Relaxed structures from a DFT study of NH2NH adsorbed on Ru(0001) precovered with 2.0 CH2CHCHCH2 per nm²

They can include metastable forms and reference structures, such as a clean host or a free molecule. Learned potentials proposed many of the starting structures, and made any amorphous part.

A slab (C8H15N2Ru64), relaxed in rev-vdW-DF2 with the first 32 atoms held:
89
Lattice="10.8425 0 0 -5.4212 9.3898 0 0 0 22.5" pbc="T T F"
Ru 0 1.565 6
Ru 2.711 1.565 6
Ru 5.421 1.565 6
Ru 8.132 1.565 6
Ru -1.355 3.912 6
Ru 1.355 3.912 6
Ru 4.066 3.912 6
Ru 6.777 3.912 6
Ru -2.711 6.26 6
Ru 0 6.26 6
Ru 2.711 6.26 6
Ru 5.421 6.26 6
Ru -4.066 8.607 6
Ru -1.355 8.607 6
Ru 1.355 8.607 6
Ru 4.066 8.607 6
Ru 1.355 0.783 8.138
Ru 4.066 0.783 8.138
Ru 6.777 0.783 8.138
Ru 9.487 0.783 8.138
Ru 0 3.13 8.138
Ru 2.711 3.13 8.138
Ru 5.421 3.13 8.138
Ru 8.132 3.13 8.138
Ru -1.355 5.477 8.138
Ru 1.355 5.477 8.138
Ru 4.066 5.477 8.138
Ru 6.777 5.477 8.138
Ru -2.711 7.825 8.138
Ru 0 7.825 8.138
Ru 2.711 7.825 8.138
Ru 5.421 7.825 8.138
Ru 2.723 6.234 10.248
Ru -2.711 6.252 10.219
Ru 0.005 1.555 10.267
Ru 2.719 1.56 10.258
Ru 5.435 1.555 10.26
Ru 8.139 1.56 10.277
Ru -1.342 3.913 10.254
Ru 1.357 3.904 10.282
Ru 4.078 3.904 10.286
Ru 6.793 3.9 10.275
Ru 0.004 6.252 10.268
Ru 5.408 6.255 10.275
Ru -4.062 8.6 10.286
Ru -1.346 8.601 10.276
Ru 1.352 8.6 10.274
Ru 4.074 8.6 10.266
Ru 6.75 0.783 12.306
Ru 9.517 0.788 12.3
Ru -0.002 3.117 12.317
Ru 5.432 3.135 12.311
Ru 4.091 5.439 12.337
Ru 1.337 5.482 12.338
Ru 6.768 5.461 12.314
Ru -2.687 7.782 12.304
Ru 0.012 7.807 12.348
Ru 1.39 0.774 12.371
Ru 4.054 0.777 12.388
Ru 2.721 3.141 12.353
Ru -1.364 5.458 12.408
Ru 2.701 7.84 12.37
Ru 5.429 7.842 12.384
Ru 8.132 3.056 12.457
N 2.714 0.994 14.016
C -2.669 5.939 14.153
C 1.427 7.016 14.166
H 7.12 5.534 14.297
C 3.948 7.115 14.346
N 2.723 2.391 14.41
H 1.451 5.908 14.397
H 3.974 5.995 14.416
C -1.84 3.568 14.506
C -1.603 5.011 14.492
C 2.662 7.733 14.492
C 5.2 7.808 14.549
C 7.723 2.935 14.602
H -2.612 6.949 14.598
H 0.508 7.457 14.606
H 2.725 0.373 14.836
H -0.96 2.961 14.765
H 3.579 2.623 14.934
H 6.855 3.529 14.906
H 5.112 8.828 14.947
H 7.698 1.905 14.969
H 1.881 2.632 14.952
H 5.998 7.233 15.027
H 2.597 8.692 15.017
H -0.754 5.379 15.08

A slab (C8H15N2Ru64), relaxed in rev-vdW-DF2 with the first 32 atoms held:
89
Lattice="10.8425 0 0 -5.4212 9.3898 0 0 0 22.5" pbc="T T F"
Ru 0 1.565 6
Ru 2.711 1.565 6
Ru 5.421 1.565 6
Ru 8.132 1.565 6
Ru -1.355 3.912 6
Ru 1.355 3.912 6
Ru 4.066 3.912 6
Ru 6.777 3.912 6
Ru -2.711 6.26 6
Ru 0 6.26 6
Ru 2.711 6.26 6
Ru 5.421 6.26 6
Ru -4.066 8.607 6
Ru -1.355 8.607 6
Ru 1.355 8.607 6
Ru 4.066 8.607 6
Ru 1.355 0.783 8.138
Ru 4.066 0.783 8.138
Ru 6.777 0.783 8.138
Ru 9.487 0.783 8.138
Ru 0 3.13 8.138
Ru 2.711 3.13 8.138
Ru 5.421 3.13 8.138
Ru 8.132 3.13 8.138
Ru -1.355 5.477 8.138
Ru 1.355 5.477 8.138
Ru 4.066 5.477 8.138
Ru 6.777 5.477 8.138
Ru -2.711 7.825 8.138
Ru 0 7.825 8.138
Ru 2.711 7.825 8.138
Ru 5.421 7.825 8.138
Ru -1.344 8.593 10.249
Ru 0.003 1.556 10.278
Ru 2.706 1.568 10.268
Ru 5.429 1.566 10.265
Ru 8.135 1.562 10.278
Ru -1.357 3.926 10.257
Ru 1.363 3.911 10.264
Ru 4.072 3.908 10.26
Ru 6.784 3.906 10.276
Ru 0 6.244 10.278
Ru -2.702 6.257 10.282
Ru 2.715 6.256 10.277
Ru 5.428 6.257 10.257
Ru -4.061 8.611 10.271
Ru 1.352 8.607 10.257
Ru 4.076 8.614 10.277
Ru 1.365 0.742 12.345
Ru 9.489 0.769 12.347
Ru 5.421 3.142 12.31
Ru 8.132 3.109 12.347
Ru 2.759 3.159 12.307
Ru -1.358 5.504 12.34
Ru -2.714 7.837 12.34
Ru 0.01 7.814 12.318
Ru 2.705 7.853 12.293
Ru 4.053 0.819 12.366
Ru 6.782 0.785 12.385
Ru 0.019 3.107 12.382
Ru 1.376 5.489 12.385
Ru 4.088 5.492 12.373
Ru 6.795 5.468 12.35
Ru 5.391 7.791 12.379
N 4.929 6.531 14.021
C -1.302 2.482 14.168
C -2.62 9.349 14.169
C 0 4.643 14.328
H -0.126 8.252 14.346
C -0.097 9.38 14.309
H 8.578 3.036 14.389
H -0.978 5.202 14.386
N 6.136 5.824 14.411
H -2.594 8.232 14.374
C 4.057 0.641 14.492
C 6.606 0.611 14.545
C -0.081 3.216 14.499
H 1.897 0.383 14.645
H 9.479 1.463 14.599
C 1.198 5.414 14.556
H 4.382 6.825 14.84
H 5.909 4.954 14.913
H 1.975 9.348 14.934
H 4.027 1.585 15.046
H 6.578 1.598 15.026
H 2.045 4.868 14.991
H 1.063 6.415 14.979
H 6.757 6.42 14.975
H 0.719 2.711 15.05

A slab (C8H15N2Ru64), relaxed in rev-vdW-DF2 with the first 32 atoms held:
89
Lattice="10.8425 0 0 -5.4212 9.3898 0 0 0 22.5" pbc="T T F"
Ru 0 1.565 6
Ru 2.711 1.565 6
Ru 5.421 1.565 6
Ru 8.132 1.565 6
Ru -1.355 3.912 6
Ru 1.355 3.912 6
Ru 4.066 3.912 6
Ru 6.777 3.912 6
Ru -2.711 6.26 6
Ru 0 6.26 6
Ru 2.711 6.26 6
Ru 5.421 6.26 6
Ru -4.066 8.607 6
Ru -1.355 8.607 6
Ru 1.355 8.607 6
Ru 4.066 8.607 6
Ru 1.355 0.783 8.138
Ru 4.066 0.783 8.138
Ru 6.777 0.783 8.138
Ru 9.487 0.783 8.138
Ru 0 3.13 8.138
Ru 2.711 3.13 8.138
Ru 5.421 3.13 8.138
Ru 8.132 3.13 8.138
Ru -1.355 5.477 8.138
Ru 1.355 5.477 8.138
Ru 4.066 5.477 8.138
Ru 6.777 5.477 8.138
Ru -2.711 7.825 8.138
Ru 0 7.825 8.138
Ru 2.711 7.825 8.138
Ru 5.421 7.825 8.138
Ru -1.347 8.61 10.244
Ru 4.075 8.591 10.248
Ru 0.009 1.562 10.264
Ru 2.711 1.554 10.291
Ru 5.438 1.573 10.263
Ru 8.129 1.562 10.257
Ru -1.345 3.904 10.267
Ru 1.367 3.896 10.25
Ru 4.067 3.91 10.272
Ru 6.783 3.915 10.272
Ru 5.422 6.245 10.289
Ru -2.709 6.256 10.283
Ru 0.001 6.257 10.26
Ru 2.713 6.252 10.27
Ru -4.063 8.597 10.281
Ru 1.364 8.604 10.262
Ru 4.096 0.815 12.337
Ru 9.494 0.802 12.329
Ru 2.729 3.114 12.336
Ru 5.462 3.135 12.317
Ru 8.092 3.138 12.312
Ru -0.025 3.151 12.336
Ru -1.378 5.412 12.335
Ru 6.795 5.46 12.332
Ru -0.055 7.832 12.342
Ru 5.423 7.798 12.331
Ru 2.661 7.858 12.326
Ru 1.35 0.783 12.379
Ru 6.825 0.759 12.369
Ru 1.344 5.492 12.358
Ru 4.086 5.468 12.395
Ru -2.672 7.819 12.369
N -1.331 8.075 14.022
C 0.119 4.592 14.174
C 2.562 9.26 14.218
H 2.635 3.501 14.336
C 2.65 4.635 14.289
H 5.079 8.198 14.319
C 5.097 9.329 14.278
N 4.15 0.091 14.378
H 0.118 3.486 14.402
H 2.611 8.156 14.436
C 0.98 0.543 14.521
C 9.254 0.578 14.463
C 1.376 5.282 14.474
H -0.782 5.035 14.64
C 3.927 5.252 14.561
H 7.131 0.27 14.796
H 5.017 0.313 14.883
H 3.331 0.384 14.925
H 4.722 4.593 14.923
H -1.336 7.477 14.86
H 9.223 1.533 14.999
H 1.345 6.217 15.044
H -3.757 9.212 14.991
H 0.957 1.506 15.052
H 3.899 6.22 15.076

A slab (C8H15N2Ru64), relaxed in rev-vdW-DF2 with the first 32 atoms held:
89
Lattice="10.8425 0 0 -5.4212 9.3898 0 0 0 22.5" pbc="T T F"
Ru 0 1.565 6
Ru 2.711 1.565 6
Ru 5.421 1.565 6
Ru 8.132 1.565 6
Ru -1.355 3.912 6
Ru 1.355 3.912 6
Ru 4.066 3.912 6
Ru 6.777 3.912 6
Ru -2.711 6.26 6
Ru 0 6.26 6
Ru 2.711 6.26 6
Ru 5.421 6.26 6
Ru -4.066 8.607 6
Ru -1.355 8.607 6
Ru 1.355 8.607 6
Ru 4.066 8.607 6
Ru 1.355 0.783 8.138
Ru 4.066 0.783 8.138
Ru 6.777 0.783 8.138
Ru 9.487 0.783 8.138
Ru 0 3.13 8.138
Ru 2.711 3.13 8.138
Ru 5.421 3.13 8.138
Ru 8.132 3.13 8.138
Ru -1.355 5.477 8.138
Ru 1.355 5.477 8.138
Ru 4.066 5.477 8.138
Ru 6.777 5.477 8.138
Ru -2.711 7.825 8.138
Ru 0 7.825 8.138
Ru 2.711 7.825 8.138
Ru 5.421 7.825 8.138
Ru 2.714 1.57 10.247
Ru 8.142 1.557 10.241
Ru -0.001 1.559 10.275
Ru 5.427 1.56 10.277
Ru -1.357 3.915 10.264
Ru 1.361 3.902 10.278
Ru 4.068 3.922 10.271
Ru 6.787 3.912 10.256
Ru 0.009 6.25 10.257
Ru -2.708 6.257 10.26
Ru 2.709 6.258 10.27
Ru 5.436 6.262 10.275
Ru -4.066 8.601 10.276
Ru -1.357 8.603 10.271
Ru 1.356 8.604 10.272
Ru 4.069 8.605 10.289
Ru 4.067 0.793 12.332
Ru 6.794 0.789 12.328
Ru 9.499 0.778 12.342
Ru 5.397 3.142 12.331
Ru -0.008 3.155 12.298
Ru 1.367 5.433 12.338
Ru -1.361 5.49 12.332
Ru 4.054 5.469 12.302
Ru -2.731 7.798 12.33
Ru 5.443 7.856 12.323
Ru 1.358 0.819 12.377
Ru 2.693 3.119 12.38
Ru 8.155 3.13 12.395
Ru 6.731 5.494 12.414
Ru -0.009 7.84 12.369
Ru 2.736 7.816 12.387
N 2.222 1.849 14.013
C 7.99 1.75 14.163
C -1.167 6.974 14.163
H 7.033 1.165 14.34
H 5.739 3.314 14.321
C 6.702 3.918 14.298
H 1.321 5.846 14.339
C 1.356 6.978 14.287
N 3.425 1.135 14.405
H -1.169 5.862 14.376
C 7.914 3.165 14.509
C 0.093 7.646 14.479
H 8.846 1.202 14.6
C 6.552 5.323 14.579
H -2.075 7.422 14.612
C 2.643 7.575 14.551
H 1.683 2.16 14.83
H 3.185 0.286 14.936
H 5.565 5.648 14.92
H 3.427 6.894 14.898
H 4.045 1.743 14.958
H 8.721 3.618 15.092
H 7.377 5.805 15.115
H 2.639 8.534 15.082
H 0.084 8.577 15.057

A slab (C8H15N2Ru64), relaxed in rev-vdW-DF2 with the first 32 atoms held:
89
Lattice="10.8425 0 0 -5.4212 9.3898 0 0 0 22.5" pbc="T T F"
Ru 0 1.565 6
Ru 2.711 1.565 6
Ru 5.421 1.565 6
Ru 8.132 1.565 6
Ru -1.355 3.912 6
Ru 1.355 3.912 6
Ru 4.066 3.912 6
Ru 6.777 3.912 6
Ru -2.711 6.26 6
Ru 0 6.26 6
Ru 2.711 6.26 6
Ru 5.421 6.26 6
Ru -4.066 8.607 6
Ru -1.355 8.607 6
Ru 1.355 8.607 6
Ru 4.066 8.607 6
Ru 1.355 0.783 8.138
Ru 4.066 0.783 8.138
Ru 6.777 0.783 8.138
Ru 9.487 0.783 8.138
Ru 0 3.13 8.138
Ru 2.711 3.13 8.138
Ru 5.421 3.13 8.138
Ru 8.132 3.13 8.138
Ru -1.355 5.477 8.138
Ru 1.355 5.477 8.138
Ru 4.066 5.477 8.138
Ru 6.777 5.477 8.138
Ru -2.711 7.825 8.138
Ru 0 7.825 8.138
Ru 2.711 7.825 8.138
Ru 5.421 7.825 8.138
Ru 1.343 8.602 10.234
Ru -0.001 1.549 10.266
Ru 2.72 1.552 10.251
Ru 5.429 1.554 10.271
Ru 8.137 1.557 10.278
Ru -1.352 3.909 10.255
Ru 1.358 3.913 10.282
Ru 4.077 3.911 10.266
Ru 6.78 3.903 10.261
Ru -2.693 6.242 10.254
Ru 0.017 6.254 10.292
Ru 2.724 6.26 10.251
Ru 5.422 6.254 10.275
Ru -4.066 8.596 10.273
Ru -1.354 8.602 10.279
Ru 4.074 8.603 10.28
Ru 6.766 0.78 12.329
Ru 9.536 0.777 12.319
Ru -0.013 3.095 12.299
Ru 2.728 3.119 12.339
Ru 5.413 3.109 12.305
Ru 4.056 5.441 12.315
Ru -1.326 5.455 12.313
Ru -2.718 7.789 12.32
Ru -0.005 7.827 12.336
Ru 5.433 7.837 12.346
Ru 1.372 0.778 12.384
Ru 4.026 0.773 12.367
Ru 8.134 3.095 12.395
Ru 1.342 5.437 12.45
Ru 6.737 5.459 12.376
Ru 2.715 7.828 12.388
N 2.709 0.982 14.017
C -3.973 6.894 14.173
C 1.452 8.366 14.168
C 8.081 4.683 14.343
H 0.4 7.981 14.344
N 2.728 2.38 14.404
H -1.801 5.256 14.391
H -2.988 7.417 14.371
C 6.884 5.468 14.498
C 2.31 6 14.477
C 2.532 7.445 14.484
C 8.162 3.265 14.574
C 1.021 5.385 14.599
H 6.044 7.476 14.626
H 1.53 9.385 14.592
H 3.197 5.397 14.728
H 2.718 0.368 14.841
H 3.589 2.603 14.924
H 0.195 6.012 14.946
H 1.893 2.613 14.961
H 7.277 2.793 15.021
H 9.11 2.879 14.96
H 0.967 4.368 14.999
H 6.04 5.033 15.043
H 3.4 7.82 15.035
